Computed values

monoclinic bismuth scandate (BiScO3) (#15), sodium interstitial defect
functional: r²SCAN, against HSE06's band edges
defect's donor level, below the conduction-band bottom: 0.48 eV
defect's acceptor level, above the valence-band top: 3.40 eV
defect's deepest level, from the nearer band edge: 0.48 eV

rhombohedral AlIn3O6 (#148), phosphorus interstitial defect
functional: a hydrogen-like model (on r²SCAN's band mass)
remark: a hydrogen-like estimate
defect's donor level, below the conduction-band bottom: 0.03 eV

cubic Hg3MgSe4 (#215), silver interstitial defect
functional: a hydrogen-like model (on r²SCAN+rVV10's band mass)
remark: a hydrogen-like estimate
defect's donor level, below the conduction-band bottom: 0.00 eV
defect's deepest level, from the nearer band edge: 0.00 eV

tetragonal BeHg4Se5 (#82), lithium interstitial defect
functional: a hydrogen-like model (on r²SCAN+rVV10's band mass)
remark: a hydrogen-like estimate
defect's donor level, below the conduction-band bottom: 0.00 eV
defect's deepest level, from the nearer band edge: 0.00 eV

tetragonal In2PSb (#122), tin substituting for indium
functional: a hydrogen-like model (on r²SCAN+rVV10's band mass)
remark: a hydrogen-like estimate
defect's donor level, below the conduction-band bottom: 0.00 eV
defect's deepest level, from the nearer band edge: 0.00 eV

2H-silicon carbide, iron interstitial defect
functional: r²SCAN, against HSE06's band edges
defect's donor level, below the conduction-band bottom: 1.27 eV
defect's acceptor level, above the valence-band top: 3.09 eV
defect's deepest level, from the nearer band edge: 1.28 eV

2H-WS2 (P63/mmc), Br on S's site
functional: r²SCAN+rVV10, against HSE06's band edges
defect's donor level, below the conduction-band bottom: 0.43 eV
defect's acceptor level, above the valence-band top: 1.51 eV
defect's deepest level, from the nearer band edge: 0.43 eV

tetragonal BrCeN (#129), sodium interstitial defect
functional: r²SCAN, against HSE06's band edges
remark: relaxed again to a c axis 13% longer than its try's
defect's donor level, below the conduction-band bottom: 0.40 eV
defect's deepest level, from the nearer band edge: 0.40 eV

Ag2SiSe3 (Cmc21), Pd on Si's site
functional: r²SCAN+rVV10, against HSE06's band edges
defect's donor level, below the conduction-band bottom: 1.45 eV
defect's acceptor level, above the valence-band top: 0.47 eV
defect's deepest level, from the nearer band edge: 0.47 eV
peak of the defect's emission: 0.74 eV
defect's classical barrier to capture: 0.49 eV

Ta9VO25 (I-4), Ru on V's site
functional: r²SCAN, against HSE06's band edges
defect's donor level, below the conduction-band bottom: 1.46 eV
defect's acceptor level, above the valence-band top: 2.59 eV
defect's deepest level, from the nearer band edge: 1.56 eV

cubic perovskite strontium titanate, vanadium substituting for titanium
functional: r²SCAN, against HSE06's band edges
defect's donor level, below the conduction-band bottom: 1.03 eV
defect's acceptor level, above the valence-band top: 2.70 eV
defect's deepest level, from the nearer band edge: 1.03 eV

orthorhombic ruthenium sesquisilicide, nickel interstitial defect
functional: r²SCAN, against HSE06's band edges
defect's donor level, below the conduction-band bottom: 0.76 eV
defect's deepest level, from the nearer band edge: 0.33 eV

wurtzite beryllium oxide (#186), nitrogen substituting for oxygen
functional: r²SCAN, against HSE06's band edges
defect's donor level, below the conduction-band bottom: 8.15 eV
defect's deepest level, from the nearer band edge: 2.83 eV
dopant acceptor level above the valence-band top: 2.83 eV

protoenstatite (magnesium metasilicate), lithium interstitial defect
functional: a hydrogen-like model (on r²SCAN's band mass)
remark: a hydrogen-like estimate
defect's donor level, below the conduction-band bottom: 0.14 eV
defect's deepest level, from the nearer band edge: 0.14 eV

rhombohedral GaHgSbTe (#160), chlorine interstitial defect
functional: a hydrogen-like model (on r²SCAN+rVV10's band mass)
remark: a hydrogen-like estimate
defect's donor level, below the conduction-band bottom: 0.00 eV
defect's deepest level, from the nearer band edge: 0.00 eV

alpha-germanium, magnesium interstitial defect
functional: a hydrogen-like model (on r²SCAN's band mass)
remark: a hydrogen-like estimate
defect's donor level, below the conduction-band bottom: 0.01 eV
defect's deepest level, from the nearer band edge: 0.02 eV

CuAu-ordered GaInSb2 (#115), phosphorus interstitial defect
functional: a hydrogen-like model (on r²SCAN+rVV10's band mass)
remark: a hydrogen-like estimate
defect's donor level, below the conduction-band bottom: 0.00 eV
defect's deepest level, from the nearer band edge: 0.00 eV

monoclinic AgCa2O6Ta (#11), ruthenium substituting for tantalum
functional: r²SCAN, against HSE06's band edges
defect's donor level, below the conduction-band bottom: 0.42 eV
defect's deepest level, from the nearer band edge: 0.82 eV

pseudowollastonite-type strontium metasilicate, cobalt interstitial defect
functional: r²SCAN, against HSE06's band edges
defect's donor level, below the conduction-band bottom: 1.25 eV
defect's acceptor level, above the valence-band top: 5.35 eV
defect's deepest level, from the nearer band edge: 2.75 eV

orthorhombic CdMg2S2Se (#36), phosphorus substituting for sulfur
functional: r²SCAN+rVV10, against HSE06's band edges
defect's donor level, below the conduction-band bottom: 2.37 eV
defect's acceptor level, above the valence-band top: 1.45 eV
defect's deepest level, from the nearer band edge: 1.45 eV

o-hafnium oxide (#29), sodium interstitial defect
functional: r²SCAN, against HSE06's band edges
defect's donor level, below the conduction-band bottom: 0.89 eV
defect's acceptor level, above the valence-band top: 5.20 eV
defect's deepest level, from the nearer band edge: 0.89 eV

monoclinic HZO (HfZrO4) (#14), manganese substituting for hafnium
functional: r²SCAN, against HSE06's band edges
defect's donor level, below the conduction-band bottom: 5.30 eV
defect's acceptor level, above the valence-band top: 2.36 eV
defect's deepest level, from the nearer band edge: 2.42 eV

ilmenite-type lithium niobate, oxygen self-interstitial
functional: r²SCAN, against HSE06's band edges
defect's donor level, below the conduction-band bottom: 3.94 eV
defect's acceptor level, above the valence-band top: 3.00 eV
defect's deepest level, from the nearer band edge: 2.50 eV

orthorhombic ruthenium diselenide (RuSe2) (#58), hydrogen interstitial defect
functional: r²SCAN, against HSE06's band edges
defect's donor level, below the conduction-band bottom: 0.28 eV
defect's deepest level, from the nearer band edge: 0.28 eV
defect's acceptor level, above the valence-band top: 1.09 eV
formation energy of interstitial H⁺ at the valence-band top: 1.10 eV

tetragonal MgTe2Zn (#115), tin substituting for tellurium
functional: r²SCAN+rVV10, against HSE06's band edges
defect's donor level, below the conduction-band bottom: 1.88 eV
defect's acceptor level, above the valence-band top: 1.32 eV
defect's deepest level, from the nearer band edge: 1.23 eV

wurtzite-stannite Cu2GeHgS4 (#31), zinc interstitial defect
functional: r²SCAN, against HSE06's band edges
defect's donor level, below the conduction-band bottom: 0.37 eV
defect's deepest level, from the nearer band edge: 0.37 eV

stannite CZTS, cobalt interstitial defect
functional: r²SCAN, against HSE06's band edges
defect's donor level, below the conduction-band bottom: 0.19 eV
defect's deepest level, from the nearer band edge: 0.26 eV

trigonal MgSSeZn (#156), phosphorus substituting for sulfur
functional: r²SCAN, against HSE06's band edges
defect's donor level, below the conduction-band bottom: 2.56 eV
defect's acceptor level, above the valence-band top: 0.95 eV
defect's deepest level, from the nearer band edge: 0.95 eV

orthorhombic LiO4PRb2 (#36), hydrogen interstitial defect
functional: r²SCAN, against HSE06's band edges
defect's donor level, below the conduction-band bottom: 2.34 eV
defect's deepest level, from the nearer band edge: 2.34 eV
defect's acceptor level, above the valence-band top: 4.01 eV
formation energy of interstitial H⁺ at the valence-band top, from H2 gas: -1.13 eV

rhombohedral Ge7SnTe8 (#160), sodium interstitial defect
functional: a hydrogen-like model (on r²SCAN+rVV10's band mass)
remark: a hydrogen-like estimate
defect's donor level, below the conduction-band bottom: 0.00 eV
defect's deepest level, from the nearer band edge: 0.00 eV

triclinic In4O12Sn3 (#2), zinc substituting for indium
functional: r²SCAN, against HSE06's band edges
defect's donor level, below the conduction-band bottom: 1.54 eV
defect's deepest level, from the nearer band edge: 1.22 eV
dopant acceptor level above the valence-band top: 1.22 eV

Ga3AlP4 (I-42m), interstitial Mg
functional: r²SCAN, against HSE06's band edges
defect's donor level, below the conduction-band bottom: 0.10 eV
defect's deepest level, from the nearer band edge: 0.10 eV